With PBE+D3(BJ), we obtain for a neutral molybdenum monovacancy (VMo) (next to 3 Se and 3 Te) in ordered MoSe1.5Te0.5 (space group P3m1, No. 156) (24-atom host supercell, chemical potentials taken from the elemental phases) a defect formation enthalpy ΔHf of 3.80 eV.
With r²SCAN, we obtain for a neutral boron monovacancy (VB) in InBP2 (space group R3m, No. 160) (28-atom host supercell, chemical potentials taken from the elemental phases) a defect formation enthalpy ΔHf of -0.79 eV.
Calculations on a neutral arsenic self-interstitial (As_i) in Ga3PAs2 (space group P3m1, No. 156) (36-atom host supercell, chemical potentials taken from the elemental phases) with MS2 (remark: doubtful: it includes the strain energy of another functional's geometry) yield a defect formation enthalpy ΔHf of 2.81 eV.
Calculations on neutral antisite arsenic on the aluminum sublattice (AsAl) (next to 3 As and 1 P) in GaAl2PAs2 (space group P3m1, No. 156) (24-atom host supercell, chemical potentials taken from the elemental phases) with PET-OMat-S (machine-learned potential) yield a defect formation enthalpy ΔHf of 2.26 eV.
Calculations on a neutral Co vacancy in Co2NiSi6 (space group P-3m1) (36-atom cell, from the pure elements) with GGA-PBEsol (remark: doubtful) yield a defect formation enthalpy ΔHf of 2.83 eV.
Calculations on neutral antisite zinc on the indium sublattice (ZnIn) in ZIS (space group I4_1/amd, No. 141) (28-atom host supercell, chemical potentials taken from the elemental phases) with MACE-MPA-0 (machine-learned potential) yield a defect formation enthalpy ΔHf of 0.68 eV.
With GGA-PBEsol, we obtain for a neutral Mg-on-Zn antisite in MgCd2ZnO4 (space group Pm) (32-atom cell, from the pure elements) a defect formation enthalpy ΔHf of -2.47 eV.
With LDA, we obtain for neutral antisite platinum on the cobalt sublattice (PtCo) in MnCoPt3Ni3 (space group P-4m2, No. 115) (32-atom host supercell, chemical potentials taken from the elemental phases) a defect formation enthalpy ΔHf of 0.18 eV.
Calculations on a neutral Li-on-Pd antisite in Li2PdAl (space group F-43m) (32-atom cell, from the pure elements) with MS2 (remark: doubtful: it includes the strain energy of another functional's geometry) yield a defect formation enthalpy ΔHf of 1.58 eV.
With r²SCAN, we obtain for a neutral B interstitial in RhPt (space group P4/mmm) (32-atom cell, Rh-rich) (remark: doubtful: it includes the strain energy of another functional's geometry) a defect formation enthalpy ΔHf of -0.64 eV.
With SevenNet-0 (machine-learned potential), we obtain for a neutral silicon monovacancy (VSi) (site 3 of 3) in Nb3WSi8 (space group Immm, No. 71) (36-atom host supercell, chemical potentials taken from the elemental phases) a defect formation enthalpy ΔHf of 1.13 eV.
With PET-OMat-S (machine-learned potential), we obtain for a neutral nitrogen interstitial defect (N_i) in ordered PtGe0.375Si0.625 (space group Pm, No. 6) (32-atom host supercell, chemical potentials taken from the elemental phases) a defect formation enthalpy ΔHf of 1.86 eV.
With GGA-PBE, we obtain for a neutral tellurium monovacancy (VTe) (site 2 of 5) in Te5Se7 (space group P1, No. 1) (36-atom supercell, Se-rich conditions) (remark: doubtful: it includes the strain energy of another functional's geometry) a defect formation enthalpy ΔHf of 0.44 eV.
With optB88-vdW, we obtain for a neutral tantalum monovacancy (VTa) in TaMoS4 (space group P-6m2, No. 187) (24-atom host supercell, chemical potentials taken from the elemental phases) (remark: doubtful: it includes the strain energy of another functional's geometry) a defect formation enthalpy ΔHf of 5.04 eV.
Calculations on a neutral titanium monovacancy (VTi) in ordered Hf0.5Ti0.5Si (space group Pmn2_1, No. 31) (32-atom host supercell, chemical potentials taken from the elemental phases) with GGA-PBEsol yield a defect formation enthalpy ΔHf of 3.37 eV.
With RPBE, we obtain for a neutral titanium monovacancy (VTi) in HfZr3Ti2N6 (space group P-3m1, No. 164) (48-atom host supercell, chemical potentials taken from the elemental phases) (remark: doubtful: it includes the strain energy of another functional's geometry) a defect formation enthalpy ΔHf of 3.09 eV.
Calculations on a neutral fluorine monovacancy (VF) (next to 1 Zn) in Rb2CaZnF6 (space group P4/mmm, No. 123) (30-atom host supercell, chemical potentials taken from the elemental phases) with PBEsol+D3 (remark: doubtful: it includes the strain energy of another functional's geometry) yield a defect formation enthalpy ΔHf of 6.35 eV.
With SevenNet-l3i5 (machine-learned potential), we obtain for neutral antisite indium on the scandium sublattice (InSc) in ScInGa2O6 (space group R3, No. 146) (40-atom host supercell, chemical potentials taken from the elemental phases) a defect formation enthalpy ΔHf of 4.89 eV.
Calculations on neutral antisite sulfur on the selenium sublattice (SSe) (site 4 of 7) in a sheet of ordered SnS0.25Se1.75 (36-atom host supercell, chemical potentials taken from the elemental phases) with GGA-PBE yield a defect formation enthalpy ΔHf of -0.04 eV.
With MACE-MPA-0 (machine-learned potential), we obtain for a neutral silicon monovacancy (VSi) in ordered Si0.5Ge0.25Sn0.25 (space group P-4m2, No. 115) ((001) biaxial strain ε = +2.4%, 32-atom cell, relative to the pure elements) a defect formation enthalpy ΔHf of 1.20 eV.
With LDA, we obtain for a neutral nitrogen interstitial defect (N_i) in fcc aluminum (27-atom host supercell, chemical potentials taken from the elemental phases) a defect formation enthalpy ΔHf of -1.48 eV.
Calculations on a neutral W-on-Mo antisite (site 1 of 2) in WMo3S8 (space group P-6m2) (48-atom cell, from the pure elements) with rVV10 yield a defect formation enthalpy ΔHf of 0.19 eV.
Calculations on a neutral phosphorus monovacancy (VP) (site 1 of 2) in ordered AlP0.75As0.25 (space group Amm2, No. 38) (32-atom host supercell, chemical potentials taken from the elemental phases) with r²SCAN+D4 (remark: doubtful: it includes the strain energy of another functional's geometry) yield a defect formation enthalpy ΔHf of 4.75 eV.
With LDA, we obtain for neutral antisite tungsten on the tellurium sublattice (WTe) in a sheet of tungsten ditelluride (36-atom supercell, Te-rich conditions) (remark: doubtful: it includes the strain energy of another functional's geometry) a defect formation enthalpy ΔHf of 5.27 eV.